First-principles data

Task: estimate the rev-vdW-DF2 result for Nb_2 cluster on the clean InP(110) surface (lowest form found, including any reaction with the surface) (remark: the same calculation in r2SCAN+rVV10 missed its lab check; an atom lies within the surface; the lowest form lies wholly beneath the top layer; it reacts with the surface, and a lower structure may well be missing; the program warned about an electronic state).
Answer: cohesive energy per atom of the adsorbed cluster, including its bonding to the surface, vs. free atoms (positive = bound) 6.66 eV

Q: What does r2SCAN meta-GGA give for Al2Pt (Fm-3m) (fluorite-type structure, under a constant hydrostatic pressure of 8 GPa, in shear on (001) along [110], other stresses relaxed, stress and strain counted from the hydrostatic state)?
A: The shear stress based on instantaneous area at a shear strain γ of 1.4% is 0.72 GPa, the shear stress based on instantaneous area at a shear strain γ of 3.5% is 1.70 GPa and the shear stress based on instantaneous area at a shear strain γ of 7% is 3.48 GPa.

Q: What does RPBE on r2SCAN geometries give for vacancy-mediated magnesium diffusion in TaN (P-62m) (on Ta's site, paired with a vacancy of Ta) (remark: not checked against measurements; may not be converged with the cell's size)?
A: The solute–vacancy binding energy (positive = attractive) is -0.42 eV.

Q: What does B3LYP-D4/C-PCM with no outer waters give for the aqueous species Fe(C2H3N3)2(H2O)4²⁺ (octahedral, quintet, ligand bound by 2 ring N, protonated at ring N ×2; ligand, in any protonation state: 1,2,4-triazole)?
A: The shortest bond length from Fe to the ligand's ring N is 2.147 Å, the longest bond length from Fe to the ligand's ring N is 2.152 Å, the length of the shortest Fe–OH₂ bond is 2.172 Å and the maximum Fe–O(water) bond length is 2.206 Å.

Q: What does r2SCAN meta-GGA give for an O atom (bonded to 3 Ga; 2.71 Å from the defect) at interstitial H (charge -1; as a hydroxyl; nearest metals Ga at 2.3 Å, Ga at 2.5 Å, Ga at 2.6 Å, Ga at 2.7 Å and Ga at 2.9 Å) in a-In-Ga-O (cation ratio In:Ga = 1:5) (remark: not checked against measurements; a learned potential made the glass; metals trap two of the electrons, and in HSE06 such forms are almost never as stable as charge +1; includes a lasting rearrangement of the glass; without the cell's charged background, about 0.2 eV higher per unit of positive charge; with the core hole its sign may differ)?
A: The initial-state O 1s core-level shift (CLS) from the mean O binding energy in the defect-free film is 0.06 eV and the change in the atom's initial-state O 1s binding energy on introducing the defect is -0.11 eV.

Q: What does r2SCAN meta-GGA give for Sc on Ga's site next to interstitial F in wurtzite GaN (P63mc) (net spin 0 μB at charge +1 and 1 μB at charge 0) (remark: the same atoms are lower as another defect; one charge is never the lowest (negative U); one vibration describes it poorly; one charge would lose its carrier to a band; such values missed their lab check)?
A: The effective phonon energy at charge +1, +1/0 configuration coordinate is 24 meV and the effective phonon energy at charge 0, +1/0 configuration coordinate is 34 meV.

Task: estimate the rev-vdW-DF2//r2SCAN+rVV10 result for the ligand transfer F* + CCl4 → Cl* + CFCl3, which hands Cl to the added Al atom (originally bonded to 5 F) on α-AlF3(01-12) with a single AlF3 ad-unit (1.92 nm² cell) (remark: not checked against measurements; includes a rearrangement after desorption).
Answer: desorption energy of the product molecule -0.56 eV

Task: estimate the r2SCAN ΔSCF result for an O atom (neighbours Ga at 1.88 Å (which has 4 O), In at 2.09 Å (5 O), In at 2.15 Å (5 O); 2.45 Å from the defect) at an O vacancy holding one H (charge +1; as H on metal; the missing O was bonded to 3 In and 1 Ga; nearest metals Ga at 1.8 Å, In at 2.2 Å, In at 2.3 Å, In at 2.8 Å and Ga at 3.4 Å) in a-In-Ga-O (cation ratio In:Ga = 3:1) (remark: not checked against measurements; a learned potential made the glass; without the cell's charged background, about 0.2 eV higher per unit of positive charge).
Answer: O 1s core-level shift (CLS) from the mean O binding energy in the pristine film 0.57 eV

Task: estimate the PBEsol on HSE06 geometries result for a nickel atom occupying an aluminum lattice site in α-Al2O3 (charge -1, spin 1, about C3 symmetry, nucleus: Al with 6 O at 1.86 to 1.98 Å, 3.49 Å from the atom with the most spin, mean of 3 alike) (remark: the isotropic part lacks core polarization).
Answer: ²⁷Al isotropic hyperfine coupling constant 0.40 MHz and axial part b of the aluminum-27 hyperfine interaction (A∥ = A_iso + 2b) 0.49 MHz

Task: estimate the PBEsol on HSE06 geometries result for a germanium atom occupying a silicon lattice site complexed with a copper interstitial defect in quartz (SiO2) (P3221) (charge +2, spin 1/2, about C1 symmetry, nucleus: Cu with 4 O at 1.88 to 2.24 Å, part of the defect and with the most spin) (remark: transition-metal guests' couplings missed their lab check; the orbital term is left out, and may be large).
Answer: dipolar ⁶³Cu hyperfine coupling A_dip (A∥ = A_iso + 2A_dip) 215 MHz

Q: What does HSE06 on r2SCAN geometries give for an O atom (neighbours Zn at 1.90 Å (which has 2 O), In at 2.07 Å (5 O), In at 2.13 Å (5 O); 3.03 Å from the defect) at an O vacancy holding one H (charge 0; as H on metal; the missing O was bonded to 1 Ga and 3 Zn; nearest metals Zn at 1.5 Å, Zn at 1.9 Å, Zn at 2.3 Å, Ga at 2.5 Å and In at 3.6 Å) in amorphous In-Ga-Zn-O (In:Ga:Zn = 1:3:6) (remark: not checked against measurements; a learned potential made the glass; it may ionize in a larger cell; this form is never the stable one in HSE06)?
A: The isotropic hyperfine interaction constant of the ¹⁷O nucleus is -52.9 MHz, the ¹⁷O HFC tensor principal value of least magnitude is -44.8 MHz, the intermediate-magnitude principal value of the ¹⁷O hyperfine tensor is -45.3 MHz and the oxygen-17 principal hyperfine parameter A of largest magnitude is -68.7 MHz.

Task: estimate the DD-r2SCAN result for a gallium atom occupying a magnesium lattice site complexed with a titanium atom occupying a magnesium lattice site in MgO (in its lowest form at each charge) (remark: the supercell may bias an open shell's anisotropy; not checked against measurements).
Answer: lowest of the three principal elastic dipole components, charge -1, Fermi level pinned to the VBM (positive = lattice dilation) 12.5 eV, intermediate principal value of the elastic dipole tensor (positive = expansive) for charge state -1, Fermi level at the VBM 19.4 eV and maximum eigenvalue of the elastic dipole tensor Pij for q = -1 and EF = E_VBM (positive = expansive) 22.9 eV